Calculated properties

## one Ca atom dissolved in the fluorosilicate dielectric (SiOF) with 7% F, charge state q = 0, lowest-energy site per supercell, averaged over supercells
HSE06 on r2SCAN geometries results
remark: not checked against measurements; the glass is a bond-switching model
incorporation energy relative to an isolated Ca atom: -1.99 eV

## amorphous SiOCN with 11 at.% H (Si40O40N18C10H14 model), one Cl2 molecule, min.-energy site, 1 cell, d(center–nearest atom) = 3.14 Å in pristine glass, min. contact d(Cl···N) = 2.52 Å
rev-vdW-DF2 on r2SCAN+rVV10 geometries results
remark: not checked against measurements; the glass is a bond-switching model; for the intact gas, which may also react with the glass
E_sol (vs. free gas, < 0 if bound): -0.69 eV

## hydrogenated amorphous carbon (a-C:H) with 36% H (modelled as C96H54), one Ne atom, at one cell's lowest site, centred 2.69 Å from the nearest atom of the undisturbed glass, closest contact Ne to H 2.70 Å
PBE0-D3(BJ) on r2SCAN+rVV10 geometries results
remark: not checked against measurements; the glass is a bond-switching model
E_sol (vs. free gas, < 0 if bound): -0.09 eV

## TaN (tantalum(III) nitride) (P-6m2, #187), fluorine trapped by the tantalum vacancy, F coordinated by 2 Ta and 4 N, vacancy formation energy included, F referenced to F2 gas and removed Ta to elemental Ta
r2SCAN results
remark: not checked against measurements
solution energy without ZPE correction: 1.09 eV
ZPE-corrected solution energy: 1.15 eV